DFT results

Crystal	Symmetry	Case	Theory	Remark	Isotropic ²⁹Si hyperfine coupling a [MHz]	Axial ²⁹Si hyperfine coupling b (A∥ = a + 2b) [MHz]
α-quartz SiO2	P3_221, No. 154	B_Si-Hf_Si pair, charge 0, spin 1/2, about C1 symmetry, nucleus: Si with 4 O at 1.60 to 1.65 Å, 3.02 Å from the atom with the most spin	r²SCAN on HSE06 geometries	the isotropic part lacks core polarization	14.8	-0.62